Calculated properties

[BLYP] Nb₂Co₃Zn₂(0001) surface (R-3m, No. 166), 19.0 Å slab (remark: doubtful: it includes the strain energy of another functional's geometry): γ_surf = 0.85 J/m^2
[HSE] titanium monoselenide(11-20) surface (P-6m2, No. 187), 6.7 Å slab (remark: doubtful: it includes the strain energy of another functional's geometry): γ_surf = 1.20 J/m^2